First-principles data

1. CuRhTe₄ in P2/m, No. 10: r2SCAN+D4 elastic shear modulus 28 GPa, tensile modulus 69 GPa
2. V₂W(011̄1) surface in P3̄m1, No. 164: DFT (r2SCAN) surface formation energy 2.98 J/m^2
3. TaTeSe in P3̄m1, No. 164: r2SCAN+rVV10 elastic shear modulus 23 GPa, tensile modulus 58 GPa
4. CuGeSiP3 in Cm: the study of doping limits (r2SCAN, against HSE06's band edges) n-type dopability limit below the conduction-band minimum (CBM) -0.26 eV, E_pin(p-type) − E_VBM -1.05 eV
5. Cu₆GaGe in P4/mmm, No. 123: DFT (r2SCAN) net magnetic moment μ 0.00 μ_B/atom
6. Mg₂Sc₂Te₅ in P6₃/mmc, No. 194: DFT (r2SCAN) net magnetic moment μ 0.00 μ_B/atom
7. vanadium(V) oxide in C2/m, No. 12: r2SCAN+D4 formation energy per atom -2.50 eV per atom [experiment: V2O5 (Pmmn): formation enthalpy = -373 kcal/mol (298 K)]
8. CsBa₁₆O₁₆ in Cmmm, No. 65: r2SCAN+rVV10 B0 25 GPa
9. Be2GaPN4 in Pc, (210) surface: DFT (r2SCAN) surface formation energy 2.13 J/m^2
10. orthorhombic copper monosulfide: DFT (r2SCAN) formation energy per atom -0.28 eV per atom [experiment: CuS (P63/mmc): formation enthalpy = -53.1 kJ/mol (298 K)]
11. MgCdS2 in P41212: hybrid DFT (HSE06) calculated bandgap energy 3.33 eV
12. CoNi₄Sb₄Te in Cmcm, No. 63: DFT (r2SCAN) atomic volume 17.4 A^3/atom
13. Cr₃SnC₆SbTe₂ in P2₁/m, No. 11, neutral Va(C): DFT (r2SCAN) vacancy-induced change in total magnetic moment 1.79 μ_B
14. Ti16Ge8O47Se in P1: hybrid DFT (HSE06) net magnetic moment μ 0.00 μ_B/atom
15. Pd3Au3Hg2Cd5 in C2/m: DFT (r2SCAN) net magnetic moment μ 0.00 μ_B/atom
16. Mg₃Zn₈InTe₁₂(11̄0) surface in P1, No. 1: DFT (r2SCAN) surface formation energy 0.28 J/m^2
17. Ti₆Rh₃Pd₄GeAs₆ in R3, No. 146: DFT (r2SCAN) density 7.23 g/cm3, energy above the convex hull of competing phases 91 meV per atom, atomization energy per atom 4.89 eV per atom, DOS(EF) 0.45 per eV per atom
18. Cu₂Al₃(112̄0) surface in P3̄m1, No. 164: DFT (r2SCAN) surface formation energy 1.08 J/m^2
19. Ni₃SnGe in R3̄m, No. 166: DFT (r2SCAN) density 8.65 g/cm3, energy above the convex hull of competing phases 29 meV per atom, atomization energy per atom 4.44 eV per atom, DOS(EF) 0.61 per eV per atom
20. In4Ga3O9(AsO4) in R-3: r2SCAN+rVV10 atomic volume 11.4 A^3/atom
21. NiW₂O₇ in P2/c, No. 13: r2SCAN+U+rVV10 net magnetic moment μ 0.00 μ_B/atom
22. ordered MgSn₀.₅Si₀.₅P₂ in I4̄, No. 82: hybrid DFT (HSE06) formation energy per atom -0.44 eV per atom
23. Rb₄Ge₁₂Si₁₁ in Pm3̄n, No. 223: r2SCAN+rVV10 elastic shear modulus 42 GPa, tensile modulus 102 GPa
24. AgZn₂AlS₄(101) surface in I4̄2m, No. 121, slab: large: the study of adsorption in HSE06 (starting from r2SCAN's structures) E_ads of CO (HSE06) -0.45 eV
25. Ba₂NiIrO₆ in P3m1, No. 156, neutral Va(O), O-rich conditions: r2SCAN+U defect formation energy 0.88 eV
26. K₂BiNbO₆ in P23, No. 195: DFT (r2SCAN) density 4.92 g/cm3, energy above the convex hull of competing phases 47 meV per atom, atomization energy per atom 4.73 eV per atom
27. Sc₂Ru₃Sn₂ in I4/mmm, No. 139: DFT (r2SCAN) atomic volume 17.6 A^3/atom
28. NaTaWSi₄As₂P₆ in Pmma, No. 51: DFT (r2SCAN) net magnetic moment μ 0.00 μ_B/atom
29. RaPdSi in P2₁/c, No. 14: DFT (r2SCAN) density 7.28 g/cm3, energy above the convex hull of competing phases 32 meV per atom, atomization energy per atom 4.07 eV per atom, DOS(EF) 0.39 per eV per atom
30. NiAs-type platinum monobismuthide(101̄0) surface: r2SCAN+rVV10 surface formation energy 0.87 J/m^2
31. Ba38O39 in I4/m: DFT (r2SCAN) atomic volume 21.5 A^3/atom
32. Mg2FeTi3N6 in C2/m: DFT (r2SCAN) site magnetic moment (max.) 3.55 μ_B, energy change from FM to the most stable non-FM ordering -34 meV per magnetic atom